At the r²SCAN level, Am4 Cu4 K2 S9 (C2/m) shows a DOS at E_F with SOC of 0.69 per eV per atom.
At the r²SCAN level, Hf4 Zn5 Zr1 (P4/mmm) shows a DOS at E_F with SOC of 0.21 per eV per atom and a binding energy per atom relative to free atoms (SOC included) of 3.96 eV atom⁻¹.
According to r²SCAN, Ge1 Rh2 Sn1 (Pmmn) has a DOS at E_F with SOC of 0.29 per eV per atom.
According to r²SCAN, Au5 Mg1 Pd2 (Pbam) has a DOS at E_F with SOC of 0.24 per eV per atom.
At the r2SCAN+rVV10 level, Au1 Bi2 Ca3 Sn3 (P-62m) shows a DOS at E_F with SOC of 0.45 per eV per atom.
At the r²SCAN level, Al4 Ni15 W1 (P4/mmm) shows a DOS at E_F with SOC of 0.44 per eV per atom and a binding energy per atom relative to free atoms (SOC included) of 4.88 eV atom⁻¹.
At the r²SCAN level, Ag3 Sn4 Sr2 Zn1 (P-4m2) shows a DOS at E_F with SOC of 0.34 per eV per atom.
According to r²SCAN, In1 Pd2 Sn1 Sr1 (P21/m) has a DOS at E_F with SOC of 0.55 per eV per atom.
At the r²SCAN level, Ag1 Hf1 In1 Pd1 (F-43m) shows a DOS at E_F with SOC of 0.36 per eV per atom.
According to r²SCAN, Al1 Hf1 Ir1 Pd1 (F-43m) has a DOS at E_F with SOC of 0.50 per eV per atom.
According to r²SCAN, Hf1 Mn9 Zr2 (P3m1) has a DOS at E_F with SOC of 0.71 per eV per atom and a binding energy per atom relative to free atoms (SOC included) of 3.95 eV atom⁻¹.
At the r²SCAN level, PdAu8 (I4/mmm) shows a DOS at E_F with SOC of 0.29 per eV per atom.